Simulation summary

antifluorite Li2Se (111) (6.9 Å slab) was studied in DFT-HSE06, where its theoretical Eg equals 4.01 eV.
Measurements on WC (P-6m2) find a work function of 4.3 eV (approximate value). WC (001) in Cmcm, No. 63 (8.9 Å slab) was studied in DFT-r2SCAN, where its workfunction equals 4.61 eV.
CdAlGaTe4 in I-4, No. 82 was studied in PBEsol0, where its theoretical Eg equals 2.54 eV.
Within DFT-PBEsol, a neutral N vacancy (site 6 of 8) in GeSi2N4 in Pm (28-atom cell, from the pure elements) (remark: doubtful) is found to have a formation energy of 5.65 eV.